Calculated properties

AuCu3-type USn$_{3}$
functional: DFT (r2SCAN)
remark: metallic, and in good metals electrons carry most of the heat
bulk/shear modulus ratio: 2.15
longitudinal acoustic velocity: 3.29 km s⁻¹
S-wave velocity V$_{S}$: 1.77 km s⁻¹
average elastic wave velocity v$_{m}$: 1.97 km s⁻¹
θ$_{D}$: 200 K
lower limit of lattice thermal conductivity: 0.44 W m⁻¹ K⁻¹
lab value: Debye temperature = 195 K (Cu3Au type, calorimetric)

hexagonal Y$_{10}$In$_{3}$Bi$_{3}$ intermetallic (No. 189)
functional: DFT (r2SCAN)
remark: metallic, and in good metals electrons carry most of the heat
bulk/shear modulus ratio: 1.46
longitudinal acoustic velocity: 4.21 km s⁻¹
S-wave velocity V$_{S}$: 2.52 km s⁻¹
average elastic wave velocity v$_{m}$: 2.78 km s⁻¹
θ$_{D}$: 269 K
lower limit of lattice thermal conductivity: 0.54 W m⁻¹ K⁻¹

CsNaPuCl6 (P-31c)
functional: r²SCAN+rVV10
bulk/shear modulus ratio: 3.38
longitudinal acoustic velocity: 2.29 km s⁻¹
S-wave velocity V$_{S}$: 1.05 km s⁻¹
average elastic wave velocity v$_{m}$: 1.19 km s⁻¹
θ$_{D}$: 108 K
lower limit of lattice thermal conductivity: 0.23 W m⁻¹ K⁻¹

CeCu2Si2 (I4/mmm)
functional: DFT (r2SCAN)
remark: metallic, and in good metals electrons carry most of the heat
bulk/shear modulus ratio: 1.46
longitudinal acoustic velocity: 5.75 km s⁻¹
S-wave velocity V$_{S}$: 3.44 km s⁻¹
average elastic wave velocity v$_{m}$: 3.81 km s⁻¹
θ$_{D}$: 446 K
lower limit of lattice thermal conductivity: 1.1 W m⁻¹ K⁻¹
lab value: Debye temperature = 200 K (approximate)